Computed values

| Crystal | Space group | Case | Functional | Remark | Result |
|---|---|---|---|---|---|
| fcc Pd | - | - | r2SCAN | - | electronic density of states near the Fermi level (within about 0.2 eV) 1.996 states/eV per atom; mean Fermi velocity ⟨vF⟩ 3.026 10⁵ m/s |
| NaTl | - | (110) film, about 8 Å thick, with Pb for the outermost Na | r2SCAN | doubtful | electronic density of states near the Fermi level (within about 0.2 eV) 0.469 states/eV per atom |
| C40 NbSi2 | P6222 | (0001) slab, 10.9 Å slab | r2SCAN+rVV10 | - | electronic density of states near the Fermi level (within about 0.2 eV) 0.699 states/eV per atom |
| Al1 Ni2 Y2 | Immm | (100) slab, 8.3 Å slab | WC | - | electronic density of states near the Fermi level (within about 0.2 eV) 0.878 states/eV per atom |
| omega-phase Hf | - | - | LDA | - | electronic density of states near the Fermi level (within about 0.2 eV) 0.802 states/eV per atom; mean Fermi velocity ⟨vF⟩ 3.794 10⁵ m/s |
| Sc | - | (111) film, about 8 Å thick, with Ti for the outermost Sc | PBEsol | - | electronic density of states near the Fermi level (within about 0.2 eV) 2.090 states/eV per atom; spin polarisation of the electronic states near the Fermi level 21.85 %; maximum spin magnetic moment on a single atom 1.247 μB |
| Ta | Im-3m | (110) surface, 7.0 Å film | PBEsol | - | electronic density of states near the Fermi level (within about 0.2 eV) 1.269 states/eV per atom |
| 1T-TaS2 | P-3m1 | sheet, layer count 3 | r2SCAN | - | electronic density of states near the Fermi level (within about 0.2 eV) 0.463 states/eV per atom |